{"compound": "hexagonal magnesium titanium oxide Mg2Ti3O8", "space_group": "P63mc", "method": "r2SCAN meta-GGA", "Ti 3d orbital occupancy per atom": 1.9, "normalized first moment of the occupied Ti 3d projected density of states about the VBM [eV]": -3.00, "O 2p orbital occupancy per atom": 5.0, "normalized first moment of the occupied O 2p projected density of states about the VBM [eV]": -2.08}
{"compound": "monoclinic potassium promethium zirconium sulfide K2Pm2ZrS6", "space_group": "C2/m", "method": "r2SCAN+rVV10", "K 3p orbital occupancy per atom": 6.0, "normalized first moment of the occupied K 3p projected density of states about the VBM [eV]": -12.76, "Pm 5d orbital occupancy per atom": 1.8, "Zr 4d orbital occupancy per atom": 2.5, "S 3p orbital occupancy per atom": 4.8, "normalized first moment of the occupied S 3p projected density of states about the VBM [eV]": -1.54}
{"compound": "Mg4ZnIn3", "space_group": "P4/mmm", "method": "r2SCAN meta-GGA", "Zn 3d orbital occupancy per atom": 10, "occupied Zn 3d band center relative to the Fermi level [eV]": -7.61, "In 5s orbital occupancy per atom": 1.4, "occupied In 5s band center relative to the Fermi level [eV]": -5.45, "In 5p orbital occupancy per atom": 2.8, "occupied In 5p band center relative to the Fermi level [eV]": -3.06}
{"compound": "orthorhombic Sc3ZrIn4 intermetallic", "space_group": "Pmma", "method": "r2SCAN meta-GGA", "In 5p orbital occupancy per atom": 2.4, "occupied In 5p band center relative to the Fermi level [eV]": -2.67}
{"compound": "tetragonal V2MoAl intermetallic", "space_group": "P4/mmm", "method": "r2SCAN meta-GGA", "V 3d orbital occupancy per atom": 3.9, "occupied V 3d band center relative to the Fermi level [eV]": -1.90, "Mo 4d orbital occupancy per atom": 5.4, "occupied Mo 4d band center relative to the Fermi level [eV]": -2.54, "Al 3p orbital occupancy per atom": 2.5, "occupied Al 3p band center relative to the Fermi level [eV]": -3.12}
{"compound": "monoclinic strontium platinum gallium nitride Sr2PtGaN", "space_group": "P21/m", "method": "r2SCAN meta-GGA", "Pt 5d orbital occupancy per atom": 9.3, "occupied Pt 5d band center relative to the Fermi level [eV]": -3.13, "Ga 4s orbital occupancy per atom": 1.2, "occupied Ga 4s band center relative to the Fermi level [eV]": -6.70, "Ga 4p orbital occupancy per atom": 2.0, "occupied Ga 4p band center relative to the Fermi level [eV]": -3.22}
{"compound": "rhombohedral Cu5Zn5Ga2 intermetallic", "space_group": "R-3m", "method": "r2SCAN meta-GGA", "Cu 3d orbital occupancy per atom": 9.8, "occupied Cu 3d band center relative to the Fermi level [eV]": -3.53, "Zn 3d orbital occupancy per atom": 10, "occupied Zn 3d band center relative to the Fermi level [eV]": -7.73, "Ga 4s orbital occupancy per atom": 1.5, "occupied Ga 4s band center relative to the Fermi level [eV]": -6.98}
{"compound": "tetragonal barium hafnium oxide Ba3Hf2O7", "space_group": "I4/mmm", "method": "r2SCAN meta-GGA", "Ba 5p orbital occupancy per atom": 5.9, "normalized first moment of the occupied Ba 5p projected density of states about the VBM [eV]": -10.59, "Hf 5d orbital occupancy per atom": 1.8, "normalized first moment of the occupied Hf 5d projected density of states about the VBM [eV]": -2.62, "O 2p orbital occupancy per atom": 5.2, "normalized first moment of the occupied O 2p projected density of states about the VBM [eV]": -1.52}
{"compound": "rhombohedral ordered Cs0.5Na0.5BF4", "space_group": "R-3", "method": "r2SCAN meta-GGA", "Cs 5p orbital occupancy per atom": 6.0, "normalized first moment of the occupied Cs 5p projected density of states about the VBM [eV]": -3.42, "B 2p orbital occupancy per atom": 0.8, "normalized first moment of the occupied B 2p projected density of states about the VBM [eV]": -3.98, "F 2p orbital occupancy per atom": 5.6, "normalized first moment of the occupied F 2p projected density of states about the VBM [eV]": -1.68}
{"compound": "C2O5F2", "space_group": "P41212", "method": "r2SCAN+rVV10", "C 2p orbital occupancy per atom": 1.4, "normalized first moment of the occupied C 2p projected density of states about the VBM [eV]": -5.73, "O 2p orbital occupancy per atom": 4.2, "normalized first moment of the occupied O 2p projected density of states about the VBM [eV]": -3.09, "F 2p orbital occupancy per atom": 5.3, "normalized first moment of the occupied F 2p projected density of states about the VBM [eV]": -4.66}
{"compound": "hexagonal niobium nickel aluminum silicide Nb3NiAl3Si2", "space_group": "P-62m", "method": "r2SCAN meta-GGA", "Si 3p orbital occupancy per atom": 2.8, "occupied Si 3p band center relative to the Fermi level [eV]": -4.25}
{"compound": "hexagonal ScHCl2", "space_group": "P63/mmc", "method": "r2SCAN+rVV10", "Sc 3d orbital occupancy per atom": 1.7, "H 1s orbital occupancy per atom": 1.2, "normalized first moment of the occupied H 1s projected density of states about the VBM [eV]": -2.94, "Cl 3p orbital occupancy per atom": 5.4, "normalized first moment of the occupied Cl 3p projected density of states about the VBM [eV]": -2.81}
{"compound": "Y3Rh8Bi", "space_group": "R3m", "method": "r2SCAN meta-GGA", "Bi 6p orbital occupancy per atom": 3.0, "occupied Bi 6p band center relative to the Fermi level [eV]": -4.38}
{"compound": "orthorhombic V2WCr intermetallic", "space_group": "Immm", "method": "r2SCAN meta-GGA", "V 3d orbital occupancy per atom": 3.9, "occupied V 3d band center relative to the Fermi level [eV]": -1.53, "W 5d orbital occupancy per atom": 5.0, "occupied W 5d band center relative to the Fermi level [eV]": -2.45, "Cr 3d orbital occupancy per atom": 5.2, "occupied Cr 3d band center relative to the Fermi level [eV]": -1.69}
{"compound": "BaCdPuO5", "space_group": "C2/c", "method": "r2SCAN+U", "Ba 5p orbital occupancy per atom": 5.9, "normalized first moment of the occupied Ba 5p projected density of states about the VBM [eV]": -10.86, "Cd 4d orbital occupancy per atom": 9.9, "normalized first moment of the occupied Cd 4d projected density of states about the VBM [eV]": -7.20, "Pu 6d orbital occupancy per atom": 1.6, "normalized first moment of the occupied Pu 6d projected density of states about the VBM [eV]": -3.42}
{"compound": "trigonal CaLa3Al8 intermetallic", "space_group": "P3m1", "method": "r2SCAN meta-GGA", "La 5d orbital occupancy per atom": 2.4, "occupied La 5d band center relative to the Fermi level [eV]": -2.00, "La 4f orbital occupancy per atom": 0.2, "occupied La 4f band center relative to the Fermi level [eV]": -1.29, "Al 3p orbital occupancy per atom": 2.1, "occupied Al 3p band center relative to the Fermi level [eV]": -2.74}
{"compound": "monoclinic thallium neptunium selenide Tl3NpSe4", "space_group": "C2/c", "method": "r2SCAN+rVV10", "Se 4p orbital occupancy per atom": 4.4, "normalized first moment of the occupied Se 4p projected density of states about the VBM [eV]": -2.32}
{"compound": "hexagonal BaGeSb", "space_group": "P-6m2", "method": "r2SCAN+rVV10", "Ba 5p orbital occupancy per atom": 6.0, "occupied Ba 5p band center relative to the Fermi level [eV]": -13.97, "Ge 4s orbital occupancy per atom": 1.7, "occupied Ge 4s band center relative to the Fermi level [eV]": -7.90, "Ge 4p orbital occupancy per atom": 3.1, "occupied Ge 4p band center relative to the Fermi level [eV]": -2.65}
{"compound": "orthorhombic W3BC", "space_group": "Cmcm", "method": "r2SCAN meta-GGA", "W 5d orbital occupancy per atom": 4.9, "occupied W 5d band center relative to the Fermi level [eV]": -4.02, "B 2p orbital occupancy per atom": 2.6, "occupied B 2p band center relative to the Fermi level [eV]": -4.72, "C 2p orbital occupancy per atom": 3.3, "occupied C 2p band center relative to the Fermi level [eV]": -5.93}
{"compound": "tetragonal Mn2TiGa intermetallic", "space_group": "P4/mmm", "method": "r2SCAN meta-GGA", "Mn 3d orbital occupancy per atom": 5.8, "occupied Mn 3d band center relative to the Fermi level [eV]": -2.21, "Ti 3d orbital occupancy per atom": 3.0, "occupied Ti 3d band center relative to the Fermi level [eV]": -1.81, "Ga 4s orbital occupancy per atom": 1.2, "occupied Ga 4s band center relative to the Fermi level [eV]": -7.38}
{"compound": "tetragonal BaZn4Sn3 intermetallic", "space_group": "P4/mmm", "method": "r2SCAN meta-GGA", "Sn 5p orbital occupancy per atom": 3.8, "occupied Sn 5p band center relative to the Fermi level [eV]": -2.77}
{"compound": "C26H24Cl2N8NiO10S2", "space_group": "P-1", "method": "r2SCAN+rVV10", "Ni 3d orbital occupancy per atom": 8.3, "normalized first moment of the occupied Ni 3d projected density of states about the VBM [eV]": -1.53, "C 2p orbital occupancy per atom": 2.7, "normalized first moment of the occupied C 2p projected density of states about the VBM [eV]": -5.25, "O 2p orbital occupancy per atom": 4.7, "normalized first moment of the occupied O 2p projected density of states about the VBM [eV]": -3.87}
{"compound": "K2LaCeS4", "space_group": "P2/m", "method": "r2SCAN+rVV10", "K 3p orbital occupancy per atom": 6.0, "normalized first moment of the occupied K 3p projected density of states about the VBM [eV]": -14.42, "La 5d orbital occupancy per atom": 1.7, "La 4f orbital occupancy per atom": 0.2, "normalized first moment of the occupied La 4f projected density of states about the VBM [eV]": -2.52, "Ce 5d orbital occupancy per atom": 1.7}
{"compound": "tetragonal La2Au3Ga4Sn intermetallic", "space_group": "P-4m2", "method": "r2SCAN meta-GGA", "Ga 4s orbital occupancy per atom": 1.2, "occupied Ga 4s band center relative to the Fermi level [eV]": -6.64, "Ga 4p orbital occupancy per atom": 2.3, "occupied Ga 4p band center relative to the Fermi level [eV]": -3.26, "Sn 5s orbital occupancy per atom": 1.3, "occupied Sn 5s band center relative to the Fermi level [eV]": -7.95}